Formula	Symmetry	System	experiment	Theory	Remark	Surface energy [J/m2]
Co3Mn2Si(132)	Cmmm	-	-	r2SCAN	-	2.34
Mn7Nb3V2(02-21)	R3m	-	-	r2SCAN	-	2.34
TiO2 (titania)	C2/c	(310) slab	TiO2 (rutile, P42/mnm): mean surface energy = 2.2 J/m² (calorimetry)	r2SCAN	-	0.69
HgCd4S5	I-4	(120) surface	-	r2SCAN+rVV10	-	0.54
HfN3Ta(100)	Pnma	-	-	r2SCAN	-	1.77
PtHg	P6/mmm	(20-21) surface	-	r2SCAN	-	0.99
Fe3RuSi4Sr2(001)	P1	-	-	r2SCAN	-	1.15
Sr3N2 (tristrontium dinitride)	R-3c	(0001) slab	-	r2SCAN	-	0.54
AuS2Tl(310)	P4/mbm	-	-	r2SCAN	-	0.23
Al2Co2Si(113)	P-4c2	treated as non-magnetic	-	r2SCAN	-	1.91
K2Si8Sr3(100)	P-43m	-	-	r2SCAN	-	0.15
LiNd2OsO6	P21/c	(10-2) surface	-	r2SCAN	-	1.16
Fe3Ni(10-10)	P63/mmc	-	-	r2SCAN	perhaps lowered by a distortion	2.13
Al2HfOs4Ta(112)	P4/mmm	-	-	r2SCAN	-	2.84
FePd6Pt(331)	Fm-3m	-	-	r2SCAN	-	1.81
Fe3MoO6(100)	Ia-3	-	-	r2SCAN	-	1.09